First-principles data

Slack's formula on r2SCAN's elastic constants run on GaGeO3 in P-31m finished: κ_L (Slack, 300 K) = 7.7 W/mK
Slack's formula on r2SCAN+rVV10's elastic constants run on AgIn2AsS2 in I-4m2 finished: κ_L (Slack, 300 K) = 1.1 W/mK
Slack's formula on r2SCAN's elastic constants run on Ca2Al2O5 in Ima2 finished: κ_L (Slack, 300 K) = 12.5 W/mK
Slack's formula on r2SCAN's elastic constants run on CsYHgSe3 in Cmcm finished: κ_L (Slack, 300 K) = 1.6 W/mK
Slack's formula on r2SCAN's elastic constants run on La2OS2 in P21/c finished: κ_L (Slack, 300 K) = 2.51 W/mK
Slack's formula on r2SCAN's elastic constants run on ErAgO2 in R-3m finished: κ_L (Slack, 300 K) = 2.1 W/mK
Slack's formula on r2SCAN's elastic constants run on MgPt3O6 in Cmmm finished: κ_L (Slack, 300 K) = 5.6 W/mK
Slack's formula on r2SCAN's elastic constants run on LiNd6O4(BO3)3F2 in C2/c finished: κ_L (Slack, 300 K) = 2.5 W/mK
Slack's formula on r2SCAN's elastic constants run on Sc2GeTe4 in C2/m finished: κ_L (Slack, 300 K) = 4.39 W/mK
Slack's formula on r2SCAN's elastic constants run on Na5BiO5 in C2/m finished: κ_L (Slack, 300 K) = 7.1 W/mK
Slack's formula on r2SCAN+U's elastic constants run on Na4CuO3 in Cc finished: κ_L (Slack, 300 K) = 0.854 W/mK
Slack's formula on r2SCAN's elastic constants run on BaZnCl4 in Pbcn finished: κ_L (Slack, 300 K) = 0.4 W/mK
Slack's formula on r2SCAN's elastic constants run on MgTeO4 in P2_1/c finished: κ_L (Slack, 300 K) = 19.1 W/mK
Slack's formula on r2SCAN+rVV10's elastic constants run on AgGaTe2 in I-42d finished: κ_L (Slack, 300 K) = 1.2 W/mK [lab value: thermal conductivity = 1 W/(m K) (chalcopyrite, 300 K)]
Slack's formula on r2SCAN's elastic constants run on chalcopyrite MgSnP2 finished: κ_L (Slack, 300 K) = 4.6 W/mK
Slack's formula on r2SCAN's elastic constants run on GaSiO3 in P-31m finished: κ_L (Slack, 300 K) = 13.3 W/mK
Slack's formula on r2SCAN+rVV10's elastic constants run on CsAgThS3 in Cmcm finished: κ_L (Slack, 300 K) = 2.6 W/mK
Slack's formula on r2SCAN's elastic constants run on Sr6CdZr(BO3)6 in R-3 finished: κ_L (Slack, 300 K) = 2.54 W/mK
Slack's formula on r2SCAN+rVV10's elastic constants run on AgMg2InS4 in Cm finished: κ_L (Slack, 300 K) = 1.1 W/mK